First-principles data

## Mg2ScNbO6 [R3]
r2SCAN results
formation energy from the elements: -3.19 eV atom⁻¹

## CaF2-type NiSi2
Meep, on r²SCAN results
dense L/S contrast of the mask: 92.8 %
mask-induced best-focus difference between two pitches: 7.0 nm

## As3Se2 [R-3m]
rev-vdW-DF2 results
net spin moment: 0.00 μ_B/atom

## FeAlF5 [Cmcm]
r²SCAN+U results
net spin moment: 0.00 μ_B/atom

## Sc2B3O [R-3m]
r2SCAN results
density: 3.61 g/cc
ΔE vs. competing phases: 144 meV per atom
E_coh: 6.45 eV atom⁻¹
total density of states (TDOS) at EF: 0.16 per eV per atom

## Co3Ge7 [Im-3m]
r2SCAN results
cell volume per atom: 14.4 Å³/atom

## Gd3ScO6 [P21/c]
HSE06, on the structure from r²SCAN results
high-frequency dielectric constant: 4.13

## Zr4Ru7As6 [Im-3m]
Meep, on r²SCAN results
WGP extinction ratio at 365 nm: 41.5 dB
TM transmittance of the wire-grid polarizer at 365 nm: 64 %